Simulation summary

crystal & space group & system & theory & computed band gap [eV] \\
\hline
Na8SF6 & R-3 & on the lattice of Ag8SF6 & DFT-HSE06 & 3.98 \\
Au2InGaS4 & I-4 & - & DFT-HSE06 & 0.68 \\
rhombohedral ZnGaPS & R3m & - & DFT-PBEsol & 1.76 \\
Ba2Au2Sn & Immm & +3% biaxial strain in the (100) plane & DFT-HSE06 & 0.00 \\